Calculated properties

Q: What does RPBE//rev-vdW-DF2 give for C₂H₅(ad) on a Rh(111) slab preloaded with 1.9 acac ligands per nm² (1.57 nm² cell, acac: acetylacetonate) (remark: the same calculation in rev-vdW-DF2 missed its lab check on clean surfaces)?
A: The formation energy relative to CH₄(g) and H₂(g) is 1.95 eV.

Task: estimate the HSE06 (relaxed in HSE06) result for oxygen vacancy in amorphous Sn–Zn–O (Sn:Zn = 2:1) (average over sites, Fermi energy at the conduction band bottom, with respect to ½O₂) (remark: a learned potential made the glass; not checked against measurements).
Answer: charged-state formation energy (q = +2) 2.52 eV

Task: estimate the HISS result for interstitial H in the SiO₂/Si(111) interface region (interface 1, 2.0 Å deep in a-SiO₂, charge +1 with 1 O neighbours, charge -1 with 1 Si neighbours, Fermi energy at the silicon valence-band top, H₂-molecule reservoir) (remark: one site in one model; its rebonding leaves an atom further out short of a bond; the defect moves or rebonds away from this site; not checked against measurements).
Answer: ΔHf (q = 0) 1.20 eV

Task: estimate the HSE06 result for an interstitial O atom close to the interface between SiO₂ and 4H-SiC(11̄00) (0.1 Å deep in a-SiO₂ from interface 2, 3 Si bonded in charge state +2, 2 Si bonded in charge state -2, EF = VBM of 4H-SiC, O₂-molecule chemical potential) (remark: one site in one model; its rebonding leaves an atom further out short of a bond; its depth differs with its charge; not checked against measurements).
Answer: ΔHf (q = -2) 4.91 eV

Q: What does optB88-vdW//rev-vdW-DF2 give for Ir(CH2CHCHCH)Cp adsorbed on Ir(100) (remark: the same calculation in rev-vdW-DF2 missed its lab check)?
A: The formation energy (reference species: Ir(s), CH₄(g), H₂(g)) is 6.86 eV.

Task: estimate the RPBE//rev-vdW-DF2 result for SiH2I adsorbed on Co/Si-terminated CoSi(100) precovered with 1.3 iPr-amd per nm² (1.56 nm² cell, iPr-amd: N,N'-diisopropylacetamidinate) (remark: the same calculation in rev-vdW-DF2 missed its lab check on clean surfaces).
Answer: ΔEf (vs. SiH₄(g), HI(g), H₂(g)) -1.48 eV

Q: What does r²SCAN+rVV10//rev-vdW-DF2 give for CH₂CH₂I adsorbed on Ru(0001) already carrying 2.9 CH₂CHCH₂ adsorbates per square nanometre (supercell area of 1.02 nm²) (remark: the same calculation in rev-vdW-DF2 missed its lab check on clean surfaces; an adsorbed state may be short-lived)?
A: The ΔEf (vs. CH₄(g), HI(g), H₂(g)) is 0.91 eV.

Q: What does RPBE//rev-vdW-DF2 give for O(ads) on HfN(100), Hf/N-terminated (remark: the same calculation in rev-vdW-DF2 missed its lab check)?
A: The formation energy relative to H₂O(g) and H₂(g) is -1.15 eV.

Task: estimate the optB88-vdW//rev-vdW-DF2 result for HCO adsorbed on Ni-terminated δ-Ni2Si(100) (axes b < a < c) precovered with 15.3 Si per nm² (1.05 nm² cell) (remark: the same calculation in rev-vdW-DF2 missed its lab check on clean surfaces).
Answer: ΔEf (vs. CH₄(g), H₂O(g), H₂(g)) 0.86 eV and shift in adsorption energy vs. the clean surface (positive if weaker) -0.52 eV

Task: estimate the r²SCAN+rVV10 result for a Se vacancy near the interface of a-Al₂O₃ on single-layer WSe₂ (1.6 Å into the monolayer WSe2 from interface 1, at a site bonded to 3 W, Fermi level at the VBM of monolayer WSe2, against trigonal Se) (remark: one site in one model; includes a wider rearrangement of the stack; not checked against measurements).
Answer: ΔHf (q = 0) 3.15 eV and ΔHf (q = -2) 5.88 eV

Q: What does RPBE//rev-vdW-DF2 give for adsorbed CH₂ on Mo(110) with preadsorbed F at 10.7 atoms/nm² (supercell area of 1.12 nm²) (remark: the same calculation in rev-vdW-DF2 missed its lab check on clean surfaces; the layer rearranges into a higher form than its reference, and a lower one may exist; the layer has a lower arrangement that the search missed)?
A: The formation energy relative to CH₄(g) and H₂(g) is 0.94 eV and the shift in adsorption energy vs. the clean surface (positive if weaker) is 0.23 eV.

Task: estimate the r2SCAN result for a Ge vacancy near the interface of SiO2 on relaxed Si0.25Ge0.75(001) (4.7 Å into the Si0.25Ge0.75 from interface 2, at a site bonded to 3 Ge + 1 Si, Fermi level at the VBM of Si0.25Ge0.75, against Ge) (remark: one site in one model; a nearby site is lower; a lower state of another sort isn't counted; includes a wider rearrangement of the stack; the carrier is trapped on other atoms nearby; not checked against measurements).
Answer: ΔHf (q = +1) 3.52 eV

Task: estimate the HISS result for N replacing O near the interface of an amorphous HfO₂ layer on amorphous InGaZn₄O₇ (1.9 Å into the amorphous InGaZn4O7 from interface 2, at a site bonded to 1 Ga + 1 In + 2 Zn, Fermi level at the VBM of amorphous InGaZn4O7, against N2 molecules and O2 molecules) (remark: one site in one model; a nearby site is lower; a lower state of another sort isn't counted; includes a wider rearrangement of the stack; not converged with the cell's size; not checked against measurements).
Answer: ΔHf (q = +5) -7.49 eV and ΔHf (q = +4) -4.90 eV

Task: estimate the HSE06 result for Ga_Si near the Si₃N₄/Al₀.₂₅Ga₀.₇₅N heterointerface on the polar faces (1.7 Å into the amorphous Si3N4 from interface 1, the metal face, (0001), of Al0.25Ga0.75N against Si3N4, at a site bonded to 4 N, Fermi level at the VBM of Al0.25Ga0.75N, against α-Ga and Si) (remark: one site in one model; a hybrid's energy for a metal is a doubtful reference; not checked against measurements).
Answer: ΔHf (q = +1) 3.04 eV, ΔHf (q = 0) 3.74 eV and ΔHf (q = -1) 4.74 eV

Q: What does r²SCAN+rVV10//rev-vdW-DF2 give for SiCl adsorbed on Si-terminated Mo3Si(110) precovered with 8.9 C per nm² (1.35 nm² cell) (remark: the same calculation in rev-vdW-DF2 missed its lab check on clean surfaces; the surface itself rearranges; the layer rearranges into a higher form than its reference, and a lower one may exist; may include a further rebuilding of the surface)?
A: The ΔEf (vs. SiH₄(g), HCl(g), H₂(g)) is -0.82 eV.

Q: What does RPBE//rev-vdW-DF2 give for SiHF2 adsorbed on Si-terminated ZrSi2(021) (axes c < a < b) (remark: the same calculation in rev-vdW-DF2 missed its lab check)?
A: The ΔEf (vs. HF(g), SiH₄(g), H₂(g)) is -2.62 eV.